{"compound": "a-InGaZnO₄ (low density, 4.75 g/cc)", "system": "In atom (bonded to 5 O; 2.55 Å from the defect) at interstitial H (charge +1; as a hydroxyl; nearest metals Zn at 2.5 Å, In at 2.6 Å, Ga at 2.6 Å, Zn at 2.6 Å and Zn at 2.8 Å)", "method": "HSE06 on r²SCAN geometries", "remark": "such values missed their lab check, which had only other elements; a learned potential made the glass; includes a lasting rearrangement of the glass", "nuclear quadrupole interaction constant C_Q(¹¹⁵In) [MHz]": 186}